Simulation summary

When Ir4MgSnZn2 [P4/mmm] is calculated with DFT-r2SCAN, the lightness (L*) is 75, the CIE a* is 0.00, the CIE b* is 1 and the chroma in the CIE L*a*b* colour space is 1.
We ran DFT-r2SCAN on CaInPt2Si [P4/nmm] and found that its lightness (L*) is 84, its CIE a* is -2, its CIE b* is 13 and its chroma in the CIE L*a*b* colour space is 13.
We ran DFT-r2SCAN on ScPdAs [Pnma] and found that its lightness (L*) is 77, its CIE a* is 1, its CIE b* is 3 and its chroma in the CIE L*a*b* colour space is 3.
We ran DFT-r2SCAN on Rh4TaZn3 [P4/mmm] and found that its lightness (L*) is 78, its CIE a* is -3, its CIE b* is 0.00 and its chroma in the CIE L*a*b* colour space is 3.